Task: estimate the DFT-r2SCAN result for Ba2MgCdAu4Zn4 [C2/m].
Answer: DOS within ~0.4 eV of EF 0.424 states/eV per atom

Task: estimate the DFT-HSE06 result for Nb6Mo3W intermetallic [Amm2].
Answer: DOS within ~0.4 eV of EF 0.720 states/eV per atom and energy of mixing ΔE_mix (reference states: Nb3Mo2 and Nb3W2, both in space group I4/mmm) 0.983 meV/atom

Q: What does DFT-PBEsol give for HfZrTiN3 (hafnium zirconium titanium nitride) [P6_3mc]?
A: The DOS within ~0.4 eV of EF is 0.320 states/eV per atom, the Hill shear modulus is 150.5 GPa, the Young's modulus E in the Hill approximation is 381.3 GPa, the elastic constant C11 is 520.1 GPa, the elastic constant C12 is 151.4 GPa and the elastic constant C13 is 133.2 GPa.

Task: estimate the DFT-HSE06 result for SrCu2O3 (strontium copper oxide) [Pmmn].
Answer: DOS within ~0.4 eV of EF 0.232 states/eV per atom

Q: What does DFT-r2SCAN give for LaYZnGa [Imm2]?
A: The DOS within ~0.4 eV of EF is 0.694 states/eV per atom and the maximum phonon frequency at Γ (simulation cell) is 161.2 cm^-1.

Task: estimate the r²SCAN+D3(BJ)-ATM result for TiZn2Ge (titanium zinc germanide) [C2/m].
Answer: DOS within ~0.4 eV of EF 0.330 states/eV per atom

Task: estimate the DFT-PBEsol result for Mg3AlB8 [P6/mmm].
Answer: DOS within ~0.4 eV of EF 0.181 states/eV per atom, Hill shear modulus 130.9 GPa, Young's modulus E in the Hill approximation 309.8 GPa, elastic constant C11 491.4 GPa, elastic constant C12 68.35 GPa and elastic constant C13 18.73 GPa

Q: What does AM05 give for Sr3La3AlGa2Si3 [C2]?
A: The DOS within ~0.4 eV of EF is 0.651 states/eV per atom.

Q: What does r²SCAN+D3(BJ) give for Pt3RhCu2Al6 intermetallic [I4mm] ((001)-plane biaxial strain: +2%, cell clamped out of plane)?
A: The DOS within ~0.4 eV of EF is 0.331 states/eV per atom, the energy relative to the unstrained structure is 12.23 meV/atom and the mean in-plane stress (negative in compression) is 7.021 GPa.

Task: estimate the r²SCAN+SOC result for Ba2SrLa3Ca6 intermetallic [I4mm] (+3% (110) biaxial strain).
Answer: DOS within ~0.4 eV of EF 1.445 states/eV per atom, energy relative to the unstrained structure 5.497 meV/atom and mean in-plane stress (negative in compression) 0.654 GPa

Q: What does DFT (LDA) give for Ti3Al intermetallic [Fmmm]?
A: The DOS within ~0.4 eV of EF is 1.129 states/eV per atom.

Q: What does LDA (VWN) give for LaLuNi6Cu4 intermetallic [P6/mmm]?
A: The DOS within ~0.4 eV of EF is 0.776 states/eV per atom.

Q: What does DFT-PBEsol give for GaAl3N2As2 [Cmm2]?
A: The DOS within ~0.4 eV of EF is 0.176 states/eV per atom.

Task: estimate the rVV10 result for PbS (lead sulfide) [R-3m] (using the HgS cell parameters).
Answer: DOS within ~0.4 eV of EF 0.046 states/eV per atom and maximum phonon frequency at Γ (simulation cell) 246.2 cm^-1

Task: estimate the DFT-HSE06 result for V3Al intermetallic [P4/mmm].
Answer: DOS within ~0.4 eV of EF 0.519 states/eV per atom

Task: estimate the MS-B86bl result for fcc Pt.
Answer: DOS within ~0.4 eV of EF 1.470 states/eV per atom

Task: estimate the DFT-PBEsol result for Co2Al2Ge (cobalt aluminum germanide) [C2/m].
Answer: DOS within ~0.4 eV of EF 0.610 states/eV per atom and maximum phonon frequency at Γ (simulation cell) 385.9 cm^-1

Task: estimate the optB88-vdW result for ZnAu intermetallic [P-3m1] (superlattice period 3 + 3).
Answer: DOS within ~0.4 eV of EF 0.309 states/eV per atom

Q: What does DFT-PBEsol give for Ag2CdSe4 [I41/a] (at 2 GPa) (remark: doubtful: the cell's symmetry or starting geometry may have kept it from a lower structure)?
A: The DOS within ~0.4 eV of EF is 0.362 states/eV per atom.

Q: What does HSE03+SOC give for Hf2ZrTi3N6 (hafnium zirconium titanium nitride) [C2/m] (under uniaxial strain of +0.8% in the [100] direction)?
A: The DOS within ~0.4 eV of EF is 0.334 states/eV per atom, the energy relative to the unstrained structure is 0.827 meV/atom and the σ (uniaxial, tension positive) is 3.045 GPa.

Q: What does optB86b-vdW give for GeTe2 [I4/mcm] (remark: doubtful)?
A: The DOS within ~0.4 eV of EF is 0.293 states/eV per atom.

Task: estimate the DFT-PBEsol result for Ca3As2P [P-62m] (uniaxial [0001] strain of +1.5%, laterally clamped).
Answer: DOS within ~0.4 eV of EF 0.113 states/eV per atom, energy relative to the unstrained structure 1.697 meV/atom and σ (uniaxial, tension positive) 1.436 GPa

Q: What does optB88-vdW give for MnFeCo2Ni8 [Fmm2]?
A: The DOS within ~0.4 eV of EF is 1.280 states/eV per atom, the DOS spin polarization near EF is -40.73 % and the largest atomic spin magnetic moment is 2.847 μB.

Task: estimate the DFT-HSE06 result for YScB4 (yttrium scandium boride) [Pmma] (superlattice period 2 + 2).
Answer: DOS within ~0.4 eV of EF 0.241 states/eV per atom

Q: What does DFT-PBEsol give for Cu2ZrTe3 (copper zirconium telluride) [C2/m] (4 GPa)?
A: The DOS within ~0.4 eV of EF is 0.179 states/eV per atom.

Task: estimate the DFT-r2SCAN result for Hf3ZrH8 (hafnium zirconium hydride) [I4/mmm].
Answer: DOS within ~0.4 eV of EF 0.190 states/eV per atom, maximum phonon frequency at Γ (simulation cell) 1407 cm^-1 and energy of mixing ΔE_mix (reference states: ZrH2 and HfH2, both in space group I4/mmm) -1.235 meV/atom

Q: What does HISS give for TaNb3S8 (tantalum niobium sulfide) [C2/m]?
A: The DOS within ~0.4 eV of EF is 0.419 states/eV per atom.

Q: What does DFT-r2SCAN give for Y5Si2O12 [C2/m]?
A: The DOS within ~0.4 eV of EF is 0.521 states/eV per atom.

Q: What does SCAN give for Nb2VWAl2 intermetallic [C2/m]?
A: The DOS within ~0.4 eV of EF is 0.729 states/eV per atom.

Q: What does DFT-HSE06 give for Mg2GaGe (magnesium gallium germanide) [C2]?
A: The DOS within ~0.4 eV of EF is 0.170 states/eV per atom.

Q: What does DFT-PBEsol give for Sr2La4Pd3Pt3 intermetallic [I4/mmm]?
A: The DOS within ~0.4 eV of EF is 0.558 states/eV per atom, the Hill shear modulus is 22.67 GPa, the Young's modulus E in the Hill approximation is 61.37 GPa, the elastic constant C11 is 101.5 GPa, the elastic constant C12 is 59.16 GPa and the elastic constant C13 is 49.03 GPa.

Q: What does MS2 give for V3Mo2 intermetallic [Fmmm]?
A: The DOS within ~0.4 eV of EF is 1.072 states/eV per atom.